DFT results

A Ga atom (bonded to 4 O; 3.37 Å from the defect) (the higher in shift of 2 such) at interstitial H (charge -1; as a hydroxyl; nearest metals Ga at 2.5 Å, Ga at 2.5 Å, Zn at 2.6 Å, Zn at 3.0 Å and In at 3.3 Å) in non-crystalline InGaZnO₄ was studied in r2SCAN (remark: not checked against measurements; a learned potential made the glass; it may ionize in a larger cell; metals trap two of the electrons, and in HSE06 such forms are almost never as stable as charge +1; includes a lasting rearrangement of the glass; without the cell's charged background, about 0.2 eV higher per unit of positive charge; with the core hole its sign may differ), where its initial-state contribution to the Ga 1s binding energy shift from the average over Ga atoms in the defect-free film equals -0.03 eV and its initial-state ΔBE(Ga 1s) vs. the same atom without the defect equals -0.19 eV.